Simulation summary

According to r2SCAN+SOC, hcp iridium (+3.6% biaxial strain parallel to (11-20)) has a density of states within about 0.2 eV of the Fermi energy of 1.258 states/eV per atom and a Fermi-surface average of v_F of 4.664 10⁵ m/s. At the DFT-HSE06 level, NiIrScMg (F-43m) shows a density of states within about 0.2 eV of the Fermi energy of 0.279 states/eV per atom, a Fermi-surface average of v_F of 5.213 10⁵ m/s, a G_H of 47.41 GPa, an E_Hill of 127.4 GPa, an elastic tensor component C11 of 165.7 GPa and an elastic tensor component C12 of 121.3 GPa. At the WC level, ordered Mg0.25Cd0.25Zn0.5 (I-4m2) shows a density of states within about 0.2 eV of the Fermi energy of 0.321 states/eV per atom and a Fermi-surface average of v_F of 11.88 10⁵ m/s. According to vdW-DF3-opt2, TiSc2Mg (P4/mmm) has a density of states within about 0.2 eV of the Fermi energy of 1.091 states/eV per atom and a Fermi-surface average of v_F of 1.877 10⁵ m/s. According to WC, GaNb2 (P-62m) has a density of states within about 0.2 eV of the Fermi energy of 0.666 states/eV per atom. At the LAK level, Pt2Rh (P-3m1) shows a density of states within about 0.2 eV of the Fermi energy of 1.873 states/eV per atom and a Fermi-surface average of v_F of 3.416 10⁵ m/s. According to DFT-HSE06, ordered Mg0.5Cd0.5RhN (P4/mmm) has a density of states within about 0.2 eV of the Fermi energy of 0.361 states/eV per atom, a G_H of 54.01 GPa, an E_Hill of 143.9 GPa, an elastic tensor component C11 of 156.3 GPa, an elastic tensor component C12 of 67.48 GPa and an elastic tensor component C13 of 111.0 GPa. According to HSE12, Au5Sr (P6/mmm) (in the SrPt5 lattice) has a density of states within about 0.2 eV of the Fermi energy of 0.286 states/eV per atom. According to DFT (LDA), Pt2NbAl (P4/mmm) has a density of states within about 0.2 eV of the Fermi energy of 0.633 states/eV per atom, a Fermi-surface average of v_F of 4.201 10⁵ m/s, a G_H of 85.90 GPa, an E_Hill of 230.5 GPa, an elastic tensor component C11 of 327.9 GPa and an elastic tensor component C12 of 171.4 GPa. At the optB86b-vdW level, Cu3Mg3Ge (R-3m) shows a density of states within about 0.2 eV of the Fermi energy of 0.338 states/eV per atom. At the r2SCAN+rVV10 level, Bi2Cd2Mg (P-3m1) shows a density of states within about 0.2 eV of the Fermi energy of 0.226 states/eV per atom. At the LAK level, Cu3Rh2 (R-3m) (in the Au2Cu3 lattice) shows a density of states within about 0.2 eV of the Fermi energy of 0.861 states/eV per atom, a spin polarization ratio near the Fermi energy of -68.15 % and a maximum local spin moment of 1.213 Bohr magnetons. At the DFT-HSE06 level, CuBaAs2 (R-3m) (in the BaRhAs2 lattice) shows a density of states within about 0.2 eV of the Fermi energy of 0.497 states/eV per atom and a Fermi-surface average of v_F of 6.143 10⁵ m/s. According to HISS, AlTiSr2O6 (Fm-3m) has a density of states within about 0.2 eV of the Fermi energy of 0.349 states/eV per atom. At the MS-PBEl level, ZnRh2In (Fm-3m) (on the lattice of FeRh2In) shows a density of states within about 0.2 eV of the Fermi energy of 0.308 states/eV per atom and a Fermi-surface average of v_F of 7.201 10⁵ m/s. At the mBEEF level, InAg5O4 (P2/m) shows a density of states within about 0.2 eV of the Fermi energy of 0.362 states/eV per atom. At the DFT (LDA) level, HfZr2S2Se2Te2 (Cm) (+2.4% biaxial strain in the (001) plane) shows a density of states within about 0.2 eV of the Fermi energy of 0.137 states/eV per atom. At the DFT-HSE06 level, VHfGe2 (Imm2) (remark: doubtful: it relaxed to a cell whose proportions differ from the given one's by over 8%) shows a density of states within about 0.2 eV of the Fermi energy of 0.538 states/eV per atom and a Fermi-surface average of v_F of 3.004 10⁵ m/s. According to optB88-vdW, Al5PtRu4 (P4/mmm) has a density of states within about 0.2 eV of the Fermi energy of 0.632 states/eV per atom. At the OFR2 level, HfScO2 (P6_3/mmc) (in the ScHfN2 lattice) shows a density of states within about 0.2 eV of the Fermi energy of 0.434 states/eV per atom. At the BEEF-vdW level, molybdenum diphosphide (C2/m) shows a density of states within about 0.2 eV of the Fermi energy of 0.246 states/eV per atom. According to HLE17, ordered Sn0.25Si0.25Ge0.5 (P3m1) (+3% (0001) biaxial strain, out-of-plane dimension fixed) (remark: doubtful: the k-mesh, or the interpolation on it, may be too coarse) has a density of states within about 0.2 eV of the Fermi energy of 0.051 states/eV per atom. According to DFT (LDA), Cu4Mo (I4/m) has a density of states within about 0.2 eV of the Fermi energy of 0.833 states/eV per atom. At the AM05 level, SnAlV6 (Pm-3) shows a density of states within about 0.2 eV of the Fermi energy of 1.789 states/eV per atom.